Simulation summary

[PBE] AgCuF4(001) surface in P21/c, 5.7 Å thick layer: E_vac − E_VBM = 7.0 eV
[PBE] Mg3Ru2 in P4132, (001) surface, 3.5 Å film: mean NN distance = 2.628 angstrom, slab thickness between the outermost nuclei = 2.831 angstrom, minimum atomic pair distance r_min = 2.354 angstrom
[PET-MAD-S 1.6 (machine-learned potential)] Y2AlSnGe2 in C2/m: volume = 22 Å3/atom
[PBEsol] Si2CGe in P3m1, neutral Si-on-Ge antisite (site 2 of 2), 32-atom cell, from the pure elements: formation energy E_f = -0.3 eV
[PBE+D3(BJ)] fcc calcium metal(110) surface, 5.8 Å thick layer: E_vac − E_F = 2.8 eV [measured: Ca (Fm-3m): work function 2.76 eV (mean of literature values)]
[PET-OMAD-S (machine-learned potential)] VTaNbC3 in P3m1, Zr dopant on a Nb site (Zr_Nb), site fraction 1/4: ΔE_sub = -0.8 eV
[LDA (VWN)] L10 AuAg in P4/mmm: electronic density of states near the Fermi level (within about 0.2 eV) = 0.300 states/eV per atom, avg. Fermi velocity v_F = 12.01 10⁵ m/s
[WC] TiAu2, (001)-cut slab, ~13 Å thick: electronic density of states near the Fermi level (within about 0.2 eV) = 1.053 states/eV per atom, maximum local spin moment = 0.286 μ_B
[AM05] zinc-blende gallium bismide in F-43m, neutral Bi interstitial (Bi_i), gallium-rich, 32 atoms/cell (remark: doubtful: it includes the strain energy of another functional's geometry): formation energy E_f = 1.9 eV
[MACE-MPA-0 (machine-learned potential)] HfTiSi4 in Amm2: volume = 15 Å3/atom
[r2SCAN] LiCaP in P31m, neutral P vacancy (next to 3 Ca and 6 Li), 27-atom cell: mean radial displacement of the defect's first coordination shell (positive outward) = 0.048 angstrom, maximum host-atom displacement = 0.110 angstrom
[PBE+D3(BJ)] W2MoS5Se in Cm, sheet, 2 layers: calculated electronic band gap = 1.2 eV